- bare NiSi(010), in the setting Pnma, whose b is the shortest axis, surface Ni atom (bonded to 4 Si, and to Cl of the adsorbate; 0.2 Å above the adsorbate-free surface's top heavy atom) beside intact adsorbed SiH3Cl, coverage 0.89 per nm²: PBEsol ΔSCF on r²SCAN+rVV10 geometries (remark: its lab check passed, but had no case like this; the thin slab distorts; the surface is metastable, as it has a lower form; partly dissociated, with a bond stretched by over 18%; at best metastable, as a reacted form is lower) core-level Ni 2p3/2 binding-energy shift (relative to the substrate's own line) -0.79 eV